Computed values

Crystal	System	Theory	Remark	Result
pristine (110) facet of W	ordered monolayer of the alkyne C14H26 (R-C≡CH → RCC* + ½ H2, R = dodecyl), molecules packed at 4.72 per nm², 1 to a cell	rev-vdW-DF2	this kind of calculation missed its lab check	height of the monolayer's topmost atom above that of the uncoated surface, excluding hydrogen atoms 14.4 Å
reaction Rh(EtCp)* + H* → Rh* + EtCpH* on Rh(211)	EtCpH: 1-ethylcyclopentadiene	harmonic transition-state theory on rev-vdW-DF2	this method missed its lab check on barriers; the saddle is only one stage's, and another may be higher; DFT didn't follow the whole path; the saddle is mainly another motion than the bond's breaking	log10 of the forward rate constant in site⁻¹ s⁻¹ at 200 °C and unit coverages -0.6; log10 of the forward rate constant in site⁻¹ s⁻¹ at 300 °C and unit coverages 1.6; log10 of the forward rate constant in site⁻¹ s⁻¹ at 400 °C and unit coverages 3.1; common logarithm of the rate constant of the back reaction in s⁻¹ per site, at 300 °C and unit coverages 6.5
gaseous HfF3	10 Pa in 100 Pa N2	unimolecular rate theory on CCSD(T)//PBE0-D3(BJ)	the same calculation in ωB97M-V missed its lab check on main-group rates	decadic logarithm of the maximum total rate coefficient for single-step unimolecular decomposition in s⁻¹ at 100 °C -74.6; decadic logarithm of the maximum total rate coefficient for single-step unimolecular decomposition in s⁻¹ at 200 °C -56.0; decadic logarithm of the maximum total rate coefficient for single-step unimolecular decomposition in s⁻¹ at 300 °C -43.9; decadic logarithm of the maximum total rate coefficient for single-step unimolecular decomposition in s⁻¹ at 400 °C -35.5
the reaction Ti(CH3CH(CH3)O)* → Ti(CH3C(CH3)O)* + H* on Si-terminated C49-TiSi2(021) (axes a < c < b)	-	RPBE//rev-vdW-DF2	this method puts whole depositions too far uphill	reaction energy relative to isolated adsorbed species, without coadsorbate interactions 0.60 eV
one Ga atom on free-standing pristine monolayer GaSe	-	HSE06+rVV10 on r2SCAN+rVV10 geometries	the same calculation in r2SCAN+rVV10 missed its lab check; may not be converged	binding energy at the global-minimum site with respect to the free atom, positive if bound 0.81 eV; energy of the transition state for crossing the sheet, with the free atom as zero 0.71 eV
monoclinic HfO2	complex of interstitial O and interstitial O (O_i–O_i), charge -1, spin 1/2, about C1 symmetry, nucleus: O with 3 Hf at 2.04 to 2.11 Å, 2.52 Å from the atom with the most spin	HSE06	this charge is never the stable one	isotropic hyperfine parameter a for ¹⁷O -8.82 MHz; ¹⁷O dipolar hyperfine coupling T (A∥ = a_iso + 2T) -5.17 MHz; CQ(¹⁷O) 1.22 MHz; asymmetry parameter of the electric-field-gradient (EFG) tensor 0.66; net spin within the atom's Voronoi cell 0.028 electrons; net s-electron spin within the atom's projector augmented-wave sphere 0.001 electrons
CH3CH(CH3)NCHCHNC(CH2)CH3 adsorbed on Ni/Si-terminated NiSi(111)	-	optB88-vdW//rev-vdW-DF2	the same calculation in rev-vdW-DF2 missed its lab check on binding energies	adsorption free energy in the harmonic approximation at 200 °C and 10 Pa -2.57 eV; adsorption free energy in the harmonic approximation at 300 °C and 10 Pa -2.22 eV; adsorption free energy in the harmonic approximation at 400 °C and 10 Pa -1.87 eV
Si-site-doped SiGe (F-43m) with 2.2×10²⁰ Bi atoms per cm³ (0.926% of that sublattice)	neutral dopants arranged periodically in an ordered alloy, fixed undoped r2SCAN cell, without spin-orbit interaction	LAK on r2SCAN geometries	the same calculation in HSE06 missed its lab check	m*_opt (undoped host, rigid bands, same electron concentration) 0.319 m_0; rigid-band unscreened plasma energy of the pristine host at equal electron density 0.968 eV
amorphous phase of In-Ga-Zn-O with 1:3:2 cation stoichiometry	O atom (of those within 4 Å) whose 1s level changes most at an O vacancy (charge +2)	r2SCAN with half a core hole	such values missed their lab check; a learned potential made the glass; some sites include a lasting rearrangement of the glass	centroid of the O K-edge X-ray absorption spectrum between 528 and 548 eV, broadened by 1 eV, aligned to the experimental peak of ZnO and averaged over the 3 sites where O is coordinated by 3 Ga 539.01 eV; centre of gravity of the oxygen K-edge absorption spectrum over 528–548 eV, with 1 eV broadening and calibration to the measured peak of ZnO, averaged across the 3 sites with 1 In, 2 Ga and 1 Zn as bonded neighbours 538.94 eV; O K-edge XANES onset energy shift with respect to the same atom in the defect-free host, 16-site average -0.13 eV; minimum signed shift among 16 sites of the O K-edge NEXAFS onset from that of the same atom in the defect-free cell -1.20 eV; O K-edge absorption onset shift relative to the same atom without the defect, maximum over 16 sites 0.75 eV; O K-edge onset shift std. dev. (1σ, 16 sites) 0.60 eV
clean (110) surface of rutile-phase SnO2 following HCl adsorption to a coverage of 3.1 molecules/nm²	removal of one surface atom as H2O(g), 1.29 nm² slab cell	r2SCAN+rVV10	not checked against measurements; an upper bound; sensitive to the slab's thickness	energy cost of removal at the easiest site found, with any ligands abstracted from the surface 3.70 eV
Co(NO) on the mixed cobalt/silicon-terminated CoSi2 (110) surface	-	rev-vdW-DF2	-	shortest Co–Si bond length between adsorbate and surface 2.35 Å; shortest adsorbate-surface Co-Co bond length 2.61 Å; shortest N–Si bond length between adsorbate and surface 1.79 Å; shortest O–Si bond length between adsorbate and surface 1.70 Å; Co–N bond length in the adsorbate 1.90 Å; N–O bond length in the adsorbate 1.48 Å
OH-functionalized 4H-SiC(0001) with one group on each top-layer Si atom	reaction O-H* + Ru(tmm)(CO)3 → O-Ru(CO)3(tmm·H)* (Ru(tmm)(CO)3 = tricarbonyl(trimethylenemethane)ruthenium), at a gas pressure of 10 Pa, in a 0.98 nm² simulation cell	transition-state theory on HSE06-D3(BJ)//r2SCAN+rVV10	r2SCAN+rVV10 missed its lab check on sticking probabilities; on the hexagonally stacked one of this polytype's two terraces; with estimated vibrations	base-10 logarithm of the unimolecular rate constant from the adsorbed state in s⁻¹ at 250 °C -5.8